First-principles data

formula & symmetry & system & method & remark & result \\
\hline
O vacancy with added 2 H near the interface of Hf0.5Zr0.5O2/SiO2 on Si(001) & - & 0.1 Å into the amorphous SiO2 from interface 2, the first interface of SiO2 with Hf0.5Zr0.5O2 & TASK & one site in one model; shallow levels aren't counted & equilibrium charge state for any Fermi level position in the Si gap 0.00 e \\
alpha-Al2O3 & R-3c & Hf on Al's site next to a vacancy of Al, charge +2, spin 2, about C1 symmetry, nucleus: O with 4 Al at 1.89 to 2.04 Å, 5.11 Å from the atom with the most spin & r2SCAN on HSE06 geometries & the ground state is unsure; in a test radical the isotropic part was over 25% off the all-electron value & isotropic part of the ¹⁷O hyperfine tensor -11.4 MHz; ¹⁷O anisotropic hfi parameter (A∥ − a)/2 -10.0 MHz \\
monoclinic gallium(III) oxide & - & Fe on the Ga site next to Zr on the Ga site, minimum-energy configuration at every charge state & r²SCAN & not checked against measurements & defect relaxation volume for q = 0 12.5 Å³ \\
wurtzite AlN with 16.7% In and 16.7% La on the cation sublattice & - & no applied stress, one quasirandom Al32In8La8N48 supercell, single-domain homogeneous reversal by way of the h-BN-type structure & LDA & not checked against measurements & barrier height for polarization switching 294.9 meV per formula unit; energy offset of the reversed-polarization state from the starting state, without dopant migration 0.2 meV per formula unit; spontaneous polarization P_s (half the switched charge along c) 118.9 μC cm⁻² \\
(100)-oriented β-ZrF4 surface & - & reaction Zr(acnac)* + 3 F* → Zr vacancy + ZrF3(acnac)(g) (acnac = 4-iminopent-2-en-2-olate) at a top Zr atom (originally bonded to 6 F), periodic surface cell, 1.54 nm² in area & rev-vdW-DF2//r2SCAN+rVV10 & not checked against measurements & etch product desorption energy 3.30 eV \\
SiO2(101) (α-cristobalite, 4.9 single silanols/nm²) & - & band of the bend of OH bonded to Si (mixed with the Si-O stretch of OH bonded to Si; motion of the slab's own bonds; 2 modes per cell) at the reacting site before the step O-H* + Mo(NtBu)2(NMe2)2 → O-Mo(NtBu)2(NMe2)* + HNMe2, computational cell 1.6 nm² in area & PBEsol & such values missed their lab check in r2SCAN+rVV10 & harmonic band position averaged over modes with intensities as weights 991 cm⁻¹ \\
alpha-gallium(III) nitride & - & B on the Ga site next to Ca on the Ga site, charge 0, spin 1/2, about Cs symmetry, nucleus: Ga with 4 N at 1.88 to 1.96 Å, 1.96 Å from the atom with the most spin, mean of 2 alike & HSE06 & - & ⁶⁹Ga quadrupolar coupling constant C_Q 19.4 MHz; η_EFG 0.64; local spin population from Voronoi analysis -0.005 electrons; integrated s spin density inside the atomic PAW sphere -0.005 electrons; N_p↑ − N_p↓ in the atom's PAW sphere -0.011 electrons; d-orbital spin population in the atom's PAW sphere 0.009 electrons \\
hydroxylated m-HfO2(-111) with 2.3 terminal and 2.3 bridging OH groups per nm² & - & band of the O-H stretch of hydrogen-bonded OH bonded to two Hf (one mode per cell) at the reacting site before the step O-H* + GaEt3 → O-GaEt2* + C2H6, computational cell 1.3 nm² in area & r2SCAN+rVV10 & not checked against measurements & infrared band strength per cell for out-of-plane polarisation 38 km/mol \\
periclase (magnesia) & - & B on the Mg site next to Na on the Mg site, minimum-energy configuration at every charge state & DD-r2SCAN & not checked against measurements & V_rel (q = -1, E_F = VBM) 6.4 Å³; defect relaxation volume in charge state -1 at E_F = E_CBM -4.0 Å³ \\
SiHCl3 adsorbed on the clean β-Si3N4(0001) surface & - & associative (non-dissociative) adsorption at 0.67 nm⁻² & ωB97M-V//r2SCAN+rVV10 & not checked against measurements; the surface is metastable, as it has a lower form; at best metastable, as a reacted form is lower in r2SCAN+rVV10 & adsorption energy (negative if bound) -3.29 eV \\
the reaction TiI4(g) + 3 Si2H6(g) → TiSi2(s) + SiI4(g) + 3 H2(g) + 3 SiH4(g) & - & - & ωB97M(2) with measured sublimation enthalpies and rev-vdW-DF2's formation energy of the solid & the same calculation in ωB97M-V missed its lab check & reaction enthalpy ΔH at T = 298 K -1.10 eV \\
A-type lanthana & - & Al on the La site next to F on the O site, charge 0, spin 1/2, on the O site with 6 La at a mean 2.73 Å, about C1 symmetry, nucleus: Al with 4 O at 1.79 to 1.81 Å, part of the defect, 3.95 Å from the atom with the most spin & PBEsol on HSE06 geometries & the cell is far too small for this state; the isotropic part lacks core polarization & isotropic hyperfine parameter a for ²⁷Al 15.3 MHz; ²⁷Al anisotropic hyperfine constant b (A∥ = a + 2b) 0.26 MHz \\